Task: estimate the r2SCAN+rVV10 result for C15HClF10N2O2 (Cmc21).
Answer: chlorine electric field gradient (V_zz) 36.7 ×10²¹ V/m², quadrupole asymmetry parameter for chlorine 0.06, modulus of the chlorine nuclear quadrupole coupling e²Qq/h 72.5 MHz and highest NQR transition frequency for Cl 36.3 MHz

Task: estimate the r2SCAN+rVV10 result for CsLiCd2Br6 (C2/c).
Answer: cesium electric field gradient (V_zz) -3.91 ×10²¹ V/m², quadrupole asymmetry parameter for cesium 0.37, modulus of the cesium nuclear quadrupole coupling e²Qq/h 0.324 MHz, highest NQR transition frequency for Cs 0.069 MHz, lithium electric field gradient (V_zz) -0.088 ×10²¹ V/m² and quadrupole asymmetry parameter for lithium 0.16

Q: What does DFT-r2SCAN give for La2Cu3AuAl4 (No. 115)?
A: The lanthanum electric field gradient (V_zz) is 5.20 ×10²¹ V/m², the quadrupole asymmetry parameter for lanthanum is 0.05, the modulus of the lanthanum nuclear quadrupole coupling e²Qq/h is 25.9 MHz and the highest NQR transition frequency for La is 5.54 MHz.

Q: What does r2SCAN+rVV10 give for C16H12F16I2N2 (P-1)?
A: The nitrogen electric field gradient (V_zz) is -7.38 ×10²¹ V/m², the quadrupole asymmetry parameter for nitrogen is 0.05, the modulus of the nitrogen nuclear quadrupole coupling e²Qq/h is 3.65 MHz, the highest NQR transition frequency for N is 2.78 MHz, the iodine electric field gradient (V_zz) is 126 ×10²¹ V/m² and the quadrupole asymmetry parameter for iodine is 0.02.

Q: What does DFT-r2SCAN give for Pt9Zn2In (No. 123)?
A: The zinc electric field gradient (V_zz) is -0.13 ×10²¹ V/m², the quadrupole asymmetry parameter for zinc is 0.00, the modulus of the zinc nuclear quadrupole coupling e²Qq/h is 0.369 MHz, the highest NQR transition frequency for Zn is 0.111 MHz, the indium electric field gradient (V_zz) is 1.39 ×10²¹ V/m² and the quadrupole asymmetry parameter for indium is 0.00.

Q: What does r2SCAN+rVV10 give for C36H30Cl6Te3 (No. 148)?
A: The chlorine electric field gradient (V_zz) is 17.1 ×10²¹ V/m², the quadrupole asymmetry parameter for chlorine is 0.07, the modulus of the chlorine nuclear quadrupole coupling e²Qq/h is 33.7 MHz and the highest NQR transition frequency for Cl is 16.9 MHz.

Task: estimate the r2SCAN+U result for Co4B2S6O25 (No. 2).
Answer: boron electric field gradient (V_zz) -0.91 ×10²¹ V/m², quadrupole asymmetry parameter for boron 0.03, modulus of the boron nuclear quadrupole coupling e²Qq/h 0.894 MHz and highest NQR transition frequency for B 0.447 MHz

Task: estimate the DFT-r2SCAN result for YPd4Sn (No. 12).
Answer: yttrium electric field gradient (V_zz) 2.14 ×10²¹ V/m², quadrupole asymmetry parameter for yttrium 0.84, tin electric field gradient (V_zz) -8.91 ×10²¹ V/m² and quadrupole asymmetry parameter for tin 0.31

Q: What does r2SCAN+rVV10 give for KTaH2Cl8 (P-1)?
A: The potassium electric field gradient (V_zz) is -1.28 ×10²¹ V/m², the quadrupole asymmetry parameter for potassium is 0.56, the modulus of the potassium nuclear quadrupole coupling e²Qq/h is 1.87 MHz, the highest NQR transition frequency for K is 0.982 MHz, the tantalum electric field gradient (V_zz) is 3.48 ×10²¹ V/m² and the quadrupole asymmetry parameter for tantalum is 0.70.

Task: estimate the r2SCAN+rVV10 result for HCl phase III.
Answer: hydrogen electric field gradient (V_zz) 2.15 ×10²¹ V/m², quadrupole asymmetry parameter for hydrogen 0.03, modulus of the hydrogen nuclear quadrupole coupling e²Qq/h 0.148 MHz, highest NQR transition frequency for H 0.112 MHz, chlorine electric field gradient (V_zz) 27.9 ×10²¹ V/m² and quadrupole asymmetry parameter for chlorine 0.19

Task: estimate the DFT-r2SCAN result for LuBiCd2O6 (No. 148).
Answer: lutetium electric field gradient (V_zz) 6.58 ×10²¹ V/m², quadrupole asymmetry parameter for lutetium 0.00, modulus of the lutetium nuclear quadrupole coupling e²Qq/h 555 MHz, highest NQR transition frequency for Lu 119 MHz, bismuth electric field gradient (V_zz) -4.58 ×10²¹ V/m² and quadrupole asymmetry parameter for bismuth 0.00

Task: estimate the DFT-r2SCAN result for CePt4Ge12 (No. 204).
Answer: germanium electric field gradient (V_zz) 5.72 ×10²¹ V/m², quadrupole asymmetry parameter for germanium 0.11, modulus of the germanium nuclear quadrupole coupling e²Qq/h 27.1 MHz and highest NQR transition frequency for Ge 4.52 MHz

Task: estimate the DFT-r2SCAN result for Zr4RhPt (I422).
Answer: zirconium electric field gradient (V_zz) 8.51 ×10²¹ V/m², quadrupole asymmetry parameter for zirconium 0.86, modulus of the zirconium nuclear quadrupole coupling e²Qq/h 36.2 MHz, highest NQR transition frequency for Zr 9.80 MHz, rhodium electric field gradient (V_zz) -9.18 ×10²¹ V/m² and quadrupole asymmetry parameter for rhodium 0.00

Q: What does DFT-r2SCAN give for LaGaGe (No. 9)?
A: The lanthanum electric field gradient (V_zz) is -2.18 ×10²¹ V/m², the quadrupole asymmetry parameter for lanthanum is 0.99, the modulus of the lanthanum nuclear quadrupole coupling e²Qq/h is 10.9 MHz, the highest NQR transition frequency for La is 2.08 MHz, the gallium electric field gradient (V_zz) is -4.21 ×10²¹ V/m² and the quadrupole asymmetry parameter for gallium is 0.50.

Task: estimate the DFT-r2SCAN result for Nb2Pd9Al (No. 123).
Answer: niobium electric field gradient (V_zz) 1.68 ×10²¹ V/m², quadrupole asymmetry parameter for niobium 0.00, modulus of the niobium nuclear quadrupole coupling e²Qq/h 13.0 MHz, highest NQR transition frequency for Nb 2.17 MHz, aluminum electric field gradient (V_zz) 0.05 ×10²¹ V/m² and quadrupole asymmetry parameter for aluminum 0.00

Q: What does DFT-r2SCAN give for BaNdGaO4 (No. 19)?
A: The barium electric field gradient (V_zz) is 11.1 ×10²¹ V/m², the quadrupole asymmetry parameter for barium is 0.89, the modulus of the barium nuclear quadrupole coupling e²Qq/h is 63.1 MHz, the highest NQR transition frequency for Ba is 35.4 MHz, the gallium electric field gradient (V_zz) is 7.02 ×10²¹ V/m² and the quadrupole asymmetry parameter for gallium is 0.71.

Task: estimate the r2SCAN+U result for Pu2Br3F2 (No. 12).
Answer: fluorine electric field gradient (V_zz) -3.02 ×10²¹ V/m² and quadrupole asymmetry parameter for fluorine 0.27

Q: What does DFT-r2SCAN give for Sc2RuCu2 (I4/mmm)?
A: The scandium electric field gradient (V_zz) is 0.53 ×10²¹ V/m², the quadrupole asymmetry parameter for scandium is 0.00, the modulus of the scandium nuclear quadrupole coupling e²Qq/h is 2.80 MHz, the highest NQR transition frequency for Sc is 0.601 MHz, the ruthenium electric field gradient (V_zz) is 3.58 ×10²¹ V/m² and the quadrupole asymmetry parameter for ruthenium is 0.00.

Q: What does DFT-r2SCAN give for double perovskite Sr2InReO6?
A: The strontium electric field gradient (V_zz) is 4.48 ×10²¹ V/m², the quadrupole asymmetry parameter for strontium is 0.81, the modulus of the strontium nuclear quadrupole coupling e²Qq/h is 33.0 MHz, the highest NQR transition frequency for Sr is 5.20 MHz, the indium electric field gradient (V_zz) is -5.48 ×10²¹ V/m² and the quadrupole asymmetry parameter for indium is 0.36.

Q: What does DFT-r2SCAN give for AgTaSe3 (Cmcm)?
A: The silver electric field gradient (V_zz) is -14.6 ×10²¹ V/m², the quadrupole asymmetry parameter for silver is 0.17, the tantalum electric field gradient (V_zz) is -7.53 ×10²¹ V/m², the quadrupole asymmetry parameter for tantalum is 0.91, the modulus of the tantalum nuclear quadrupole coupling e²Qq/h is 577 MHz and the highest NQR transition frequency for Ta is 113 MHz.

Task: estimate the DFT-r2SCAN result for SrPd2Sn2 (C2/m).
Answer: strontium electric field gradient (V_zz) -5.51 ×10²¹ V/m², quadrupole asymmetry parameter for strontium 0.33, modulus of the strontium nuclear quadrupole coupling e²Qq/h 40.7 MHz, highest NQR transition frequency for Sr 6.72 MHz, palladium electric field gradient (V_zz) 5.62 ×10²¹ V/m² and quadrupole asymmetry parameter for palladium 0.86

Q: What does DFT-r2SCAN give for Y3CuSiS7 (P63)?
A: The silicon electric field gradient (V_zz) is -0.92 ×10²¹ V/m² and the quadrupole asymmetry parameter for silicon is 0.00.

Q: What does DFT-r2SCAN give for Ga3Bi (P4mm)?
A: The bismuth electric field gradient (V_zz) is 3.43 ×10²¹ V/m², the quadrupole asymmetry parameter for bismuth is 0.00, the modulus of the bismuth nuclear quadrupole coupling e²Qq/h is 35.0 MHz and the highest NQR transition frequency for Bi is 5.83 MHz.

Task: estimate the DFT-r2SCAN result for MgInAlO4 (No. 91).
Answer: magnesium electric field gradient (V_zz) 0.94 ×10²¹ V/m², quadrupole asymmetry parameter for magnesium 0.26, modulus of the magnesium nuclear quadrupole coupling e²Qq/h 4.54 MHz, highest NQR transition frequency for Mg 1.34 MHz, indium electric field gradient (V_zz) 2.85 ×10²¹ V/m² and quadrupole asymmetry parameter for indium 0.07

Q: What does r2SCAN+rVV10 give for Ag4Br2Cl5 (P-1)?
A: The bromine electric field gradient (V_zz) is 46.1 ×10²¹ V/m², the quadrupole asymmetry parameter for bromine is 0.59, the modulus of the bromine nuclear quadrupole coupling e²Qq/h is 344 MHz and the highest NQR transition frequency for Br is 182 MHz.

Task: estimate the r2SCAN+U+rVV10 result for RbCrVI6 (No. 149).
Answer: iodine electric field gradient (V_zz) -32.8 ×10²¹ V/m², quadrupole asymmetry parameter for iodine 0.97, modulus of the iodine nuclear quadrupole coupling e²Qq/h 546 MHz and highest NQR transition frequency for I 145 MHz

Q: What does r2SCAN+U+rVV10 give for LiAgCuBr4 (No. 74)?
A: The lithium electric field gradient (V_zz) is -0.10 ×10²¹ V/m², the quadrupole asymmetry parameter for lithium is 0.24, the modulus of the lithium nuclear quadrupole coupling e²Qq/h is 0.096 MHz, the highest NQR transition frequency for Li is 0.049 MHz, the silver electric field gradient (V_zz) is -4.84 ×10²¹ V/m² and the quadrupole asymmetry parameter for silver is 0.70.

Task: estimate the r2SCAN+rVV10 result for Cs4AuI2Br (No. 10).
Answer: bromine electric field gradient (V_zz) -0.82 ×10²¹ V/m², quadrupole asymmetry parameter for bromine 0.03, modulus of the bromine nuclear quadrupole coupling e²Qq/h 6.09 MHz and highest NQR transition frequency for Br 3.05 MHz

Q: What does DFT-r2SCAN give for V2RuGe (No. 11)?
A: The ruthenium electric field gradient (V_zz) is -5.64 ×10²¹ V/m², the quadrupole asymmetry parameter for ruthenium is 0.69, the modulus of the ruthenium nuclear quadrupole coupling e²Qq/h is 62.7 MHz, the highest NQR transition frequency for Ru is 17.5 MHz, the germanium electric field gradient (V_zz) is -3.02 ×10²¹ V/m² and the quadrupole asymmetry parameter for germanium is 0.71.

Task: estimate the DFT-r2SCAN result for Sc4Fe3Al16 (No. 123).
Answer: scandium electric field gradient (V_zz) 1.06 ×10²¹ V/m², quadrupole asymmetry parameter for scandium 0.46, modulus of the scandium nuclear quadrupole coupling e²Qq/h 5.63 MHz and highest NQR transition frequency for Sc 1.18 MHz

Q: What does r2SCAN+U+rVV10 give for Fr2MoCl6 (No. 225)?
A: The francium electric field gradient (V_zz) is 3.13 ×10²¹ V/m², the quadrupole asymmetry parameter for francium is 0.00, the molybdenum electric field gradient (V_zz) is 15.6 ×10²¹ V/m², the quadrupole asymmetry parameter for molybdenum is 0.00, the modulus of the molybdenum nuclear quadrupole coupling e²Qq/h is 8.30 MHz and the highest NQR transition frequency for Mo is 2.49 MHz.

Task: estimate the DFT-r2SCAN result for Y2Ir2Ga (No. 15).
Answer: yttrium electric field gradient (V_zz) 8.26 ×10²¹ V/m², quadrupole asymmetry parameter for yttrium 0.80, gallium electric field gradient (V_zz) -8.41 ×10²¹ V/m², quadrupole asymmetry parameter for gallium 0.22, modulus of the gallium nuclear quadrupole coupling e²Qq/h 34.8 MHz and highest NQR transition frequency for Ga 17.5 MHz